First-principles data

transition-state theory on rev-vdW-DF2//r2SCAN+rVV10 gives dicobalt hexacarbonyl tert-butylacetylene adsorbed on amorphous SiO2 surface with an OH density of 4.1 nm⁻² (surface cell area 1.45 nm², p = 10 Pa) (remark: not checked against measurements; one patch of a glass that a learned potential made; the slab has a lower form) a lg θeq for molecular adsorption at 250 °C, with no reactions considered of -7.9.